According to RPBE//r²SCAN+rVV10, the etch step (*O)SiCl3 + HCl(g) + H2O(g) → *OH + H2O(g) + SiCl4(g) (HCl breaking the last Si-O back bond, with H2O as the proton's relay; once the site has reacted with 2 HCl) on SiO2 (amorphous, OH surface density 4.1/nm²) (fourfold-coordinated Si, initially 1.61 Å from O and 2.01/2.03/2.04 Å from its Cl neighbors, 1.61 Å bond dissociates, 1.45 nm² simulation cell) (remark: not checked against measurements; one patch of a glass that a learned potential made; one site of one small amorphous model; the surface is metastable, as it has a lower form) has a reaction energy ΔEr (free reactants → free products) of -0.12 eV, an adsorbed product complex energy with respect to the isolated reactants of 0.12 eV and a desorption energy E_des of both gas-phase products of -0.23 eV.
At the r²SCAN+rVV10 level, an O₂Ge-back-bonded Ge dangling bond near the GeO2/Ge(001) interface of model 2 (1.1 Å into the amorphous GeO2 from interface 1, total charge 0, reaction: Ge• + H2 → Ge-H + H) (remark: one path at one site in one model; the products have a lower arrangement; not checked against measurements) shows a reverse energy barrier of 0.04 eV and a ΔE = E_final − E_initial of 1.28 eV.
According to ωB97M-V/C-PCM//B3LYP-D4, the aqueous cleavage of the Si-O bond of Si(CH3)3-OSi(OH)3 (a cluster model of a silylated oxide or low-k film) by NH3 (1 M etchant, +3 explicit H2O, direct reaction, no adduct formed) (remark: this method missed its lab check; the change with temperature is unreliable) has a log₁₀(k_TST/s⁻¹) per bond (80 °C, [etchant] = 1 M) of -7.2.
At the B3LYP-D4/C-PCM level, the second transition state in the aqueous cleavage of the Ga-O bond of Ga(OH)2(H2O)-OGa(OH)2(H2O) (a cluster model of Ga2O3) by HF2⁻ with NH4⁺ (3 further explicit waters, etchant at 1 mol/L, its parts already together, a path on which the metal first binds the new group; at this point: Ga-F forms) shows a length of the Ga–O bond to the leaving group of 1.873 Å, an imaginary frequency (absolute value) of 100 cm⁻¹, an incipient Ga–F bond length of 2.775 Å and an angle of the bond being formed to the leaving-group bond of 80 °.
According to HISS, the zinc interstitial in alpha-germanium (total magnetic moment 1 μB for q = +1 and 0 μB for q = 0) (remark: such values missed their lab check) has a PL FWHM (0 K, electron capture, initial charge +1) of 0.04 eV and an emission FWHM at 0 K for hole capture in charge state 0 of 0.04 eV.
At the r²SCAN on r²SCAN+rVV10 geometries level, a P atom (bonded to 3 H, and to Ru of the surface) of intact adsorbed PH3 on Ru(0001) with 1 ML of H in fcc sites (θ = 0.99 nm⁻²) shows a ground-state Bader charge of P of 1.68 e, a Bader charge of P with the core hole (hole charge included) of 0.36 e and an increase in the adsorbate's Bader electron population with the core hole (an overestimate of the charge transfer) of 0.75.
At the PBE0-D3(BJ) level, gaseous [CuBr]2 shows a permanent dipole moment of 0.02 D, an E_HOMO of -6.98 eV, a computed E_LUMO − E_HOMO of 4.94 eV, a zero point energy of 6.1 kJ mol⁻¹, a molar entropy under standard conditions of pressure, 298 K of 355 J/(mol K) and a harmonic wavenumber of the strongest infrared band of 247 cm⁻¹.
At the r²SCAN-D4//ωB97X-D3(BJ) level, the gas-phase ion-pair formation e⁻ + GaMeF2 → GaMeF⁺ + F⁻ + e⁻ (remark: not checked against measurements) shows a thermodynamic threshold energy at 0 K of 9.52 eV.
At the ωB97M-V//ωB97X-D3(BJ) level, gaseous RuBr(CO)2 (name: bromodicarbonylruthenium) shows a Ru 4d character of the excess-electron orbital in the relaxed anion of 78 %, a Ru 5s character of the excess-electron orbital in the relaxed anion of 18 % and a r_rms (added-electron orbital, anion at its optimized geometry) of 1.4 Å.
According to r²SCAN+rVV10, tetragonal (P42/nmc) ZrO2 with Si on 12.5% of the cation sites, with the dopants filling adjacent cation planes in turn, normal to the polar phase's c axis (stress-free, Zr28Si4O64 cell) (remark: the tetragonal cell is distorted, and is tetragonal only on average) has an effective coordination number of silicon of 4.0, an average bond length of Si of 1.665 Å, an effective coordination number of zirconium of 6.5, an average bond length of Zr of 2.141 Å, an effective coordination number of oxygen of 2.7 and an average bond length of O of 2.015 Å.
According to r²SCAN+rVV10, layered hexagonal phase of AlN with a boron cation fraction of 6.25%, constrained to stay flat (cell and ions relaxed to zero stress, single Al45B3N48 SQS cell) (remark: not checked against measurements) has a unit-cell dimension a of 3.224 Å and a unit-cell dimension along the c axis of 4.244 Å.
According to r2SCAN, an Ru atom inserted into amorphous HfAl2O5 (for q = +3, averaged over cells with only the lowest-energy site of each counted) (remark: a learned potential made the glass) has a Bader partial charge of ruthenium of 1.40 e and a net spin moment of 2 Bohr magnetons.
At the r2SCAN level, B on C's site next to interstitial F in 4H-SiC (space group P63mc) (4H polytype, charge 0, Cs symmetry, atom: the defect's F, with 1 B and 1 Si as neighbours) shows an Einstein frequency along the stiffest axis (all other atoms fixed) of 817 cm⁻¹, a second-highest vibrational wavenumber from the single-atom partial Hessian (all other atoms frozen) of 296 cm⁻¹ and an Einstein wavenumber along the softest principal axis (all other atoms fixed) of 209 cm⁻¹.
According to HSE06-D3(BJ)//r²SCAN+rVV10, the reaction Ga* + 3 F* + Sn(acac)2(g) → Ga vacancy + GaF2(acac)(g) + SnF(acac)(g) at a top Ga atom (originally bonded to 5 F) on (01-12) GaF3 at the fivefold site (surface unit cell of 2.01 nm²) (remark: r2SCAN+rVV10 missed its lab check on which materials etch) has an energy of the overall reaction per atom removed of 2.93 eV.
At the scalar-relativistic ωB97M-V level, the Ni–Se pair (neutral atoms, isolated) (b = 0 trajectory on the lowest electronic state found, as a function of relative translational energy) (remark: not checked against measurements) shows a minimum internuclear distance at a collision energy of 1000 eV of 0.569 Å and a minimum internuclear distance at a collision energy of 3000 eV of 0.396 Å.
At the HSE06 (partly with r²SCAN force constants) + T-matrix and Boltzmann transport level, an yttrium atom occupying a gallium lattice site in ZB gallium(III) arsenide (1 × 10²⁰ neutral defects per cubic centimeter) (remark: the same calculation in r2SCAN missed its lab check; from a small supercell, whose images affect the defect strongly) shows a ⟨τph-def⁻¹⟩ at 0.5 THz of 0.15 ns⁻¹, a ⟨τph-def⁻¹⟩ at 1 THz of 4.2 ns⁻¹, a ⟨τph-def⁻¹⟩ at 1.5 THz of 200 ns⁻¹, a ⟨τph-def⁻¹⟩ at 2 THz of 100 ns⁻¹, a ⟨τph-def⁻¹⟩ at 3 THz of 50 ns⁻¹ and a ⟨τph-def⁻¹⟩ at 4 THz of 4.1 ns⁻¹.